Calculated properties

We ran ωB97M-V//ωB97X-D3(BJ) on the gas-phase ion-pair formation e⁻ + In(OiPr)3 → In(OiPr)2⁻ + OiPr⁺ (rearranged) + e⁻ (remark: not checked against measurements) and found that its thermochemical reaction threshold ΔE(0 K) is 6.06 eV.
We ran r2SCAN+rVV10 on N on the O sublattice at the 180° domain boundary on (010) in polar orthorhombic HfO2 (Pca2_1, No. 29) (with the tetragonal pattern reversed and the polar layers in register, which is locally Pbca, charge -1, defect at (0.25, 0.75, 0.25) of the non-polar parent's cell, 3-fold O site, one defect per 53 Å² of wall, wall moving with oxygen staying in its cation tetrahedron) (remark: not checked against measurements) and found that its barrier to domain-wall motion in the defect-free reference, same wall area is 2.124 eV.